{"compound": "YbMgTl2", "space_group": "No. 225", "method": "r2SCAN meta-GGA", "volume-specific absorption cross-section σ_abs/V of a small sphere in H₂O (400–700 nm) [μm²/μm³]": 21, "volume-specific absorption cross-section σ_abs/V of a small sphere in H₂O (700–1350 nm) [μm²/μm³]": 1.9}
{"compound": "SrMoNiP2", "space_group": "No. 119", "method": "r2SCAN meta-GGA", "volume-specific absorption cross-section σ_abs/V of a small sphere in H₂O (400–700 nm) [μm²/μm³]": 17, "volume-specific absorption cross-section σ_abs/V of a small sphere in H₂O (700–1350 nm) [μm²/μm³]": 5.8}
{"compound": "NiGeSe", "space_group": "No. 14", "method": "r2SCAN meta-GGA", "volume-specific absorption cross-section σ_abs/V of a small sphere in H₂O (400–700 nm) [μm²/μm³]": 9.8, "volume-specific absorption cross-section σ_abs/V of a small sphere in H₂O (700–1350 nm) [μm²/μm³]": 2.5}
{"compound": "Cu2PtSe4", "space_group": "No. 74", "method": "r2SCAN meta-GGA", "volume-specific absorption cross-section σ_abs/V of a small sphere in H₂O (400–700 nm) [μm²/μm³]": 20, "volume-specific absorption cross-section σ_abs/V of a small sphere in H₂O (700–1350 nm) [μm²/μm³]": 6.5}
{"compound": "SrPdSi2", "space_group": "No. 63", "method": "r2SCAN meta-GGA", "volume-specific absorption cross-section σ_abs/V of a small sphere in H₂O (400–700 nm) [μm²/μm³]": 24, "volume-specific absorption cross-section σ_abs/V of a small sphere in H₂O (700–1350 nm) [μm²/μm³]": 8.8}
{"compound": "Zr3Pd3Zn2", "space_group": "P63/mcm", "method": "r2SCAN meta-GGA", "volume-specific absorption cross-section σ_abs/V of a small sphere in H₂O (400–700 nm) [μm²/μm³]": 16, "volume-specific absorption cross-section σ_abs/V of a small sphere in H₂O (700–1350 nm) [μm²/μm³]": 4.9}
{"compound": "ordered Cu3Ge0.75Si0.25", "space_group": "No. 123", "method": "r2SCAN meta-GGA", "volume-specific absorption cross-section σ_abs/V of a small sphere in H₂O (400–700 nm) [μm²/μm³]": 27, "volume-specific absorption cross-section σ_abs/V of a small sphere in H₂O (700–1350 nm) [μm²/μm³]": 1.8}
{"compound": "CaLa2Ga3", "space_group": "No. 123", "method": "r2SCAN meta-GGA", "volume-specific absorption cross-section σ_abs/V of a small sphere in H₂O (400–700 nm) [μm²/μm³]": 17, "volume-specific absorption cross-section σ_abs/V of a small sphere in H₂O (700–1350 nm) [μm²/μm³]": 4.4}
{"compound": "Zr5C3N2", "space_group": "No. 166", "method": "r2SCAN meta-GGA", "volume-specific absorption cross-section σ_abs/V of a small sphere in H₂O (400–700 nm) [μm²/μm³]": 16, "volume-specific absorption cross-section σ_abs/V of a small sphere in H₂O (700–1350 nm) [μm²/μm³]": 16}
{"compound": "HfNi2Ir", "space_group": "No. 123", "method": "r2SCAN meta-GGA", "volume-specific absorption cross-section σ_abs/V of a small sphere in H₂O (400–700 nm) [μm²/μm³]": 7.2, "volume-specific absorption cross-section σ_abs/V of a small sphere in H₂O (700–1350 nm) [μm²/μm³]": 3.6}
{"compound": "YAu4In", "space_group": "No. 65", "method": "r2SCAN meta-GGA", "volume-specific absorption cross-section σ_abs/V of a small sphere in H₂O (400–700 nm) [μm²/μm³]": 18, "volume-specific absorption cross-section σ_abs/V of a small sphere in H₂O (700–1350 nm) [μm²/μm³]": 4.5}
{"compound": "Sc2RhPtAl4", "space_group": "No. 38", "method": "r2SCAN meta-GGA", "volume-specific absorption cross-section σ_abs/V of a small sphere in H₂O (400–700 nm) [μm²/μm³]": 19, "volume-specific absorption cross-section σ_abs/V of a small sphere in H₂O (700–1350 nm) [μm²/μm³]": 5.6}